Computed values

[HSE06] baddeleyite (O2Zr), N substitutional on O (N_O), at the 4e position, surrounded by 3 zirconium and 1 oxygen atoms averaging 2.21 Å away (remark: a further charge may be stable; not checked against measurements): lowest stable net charge = -1 e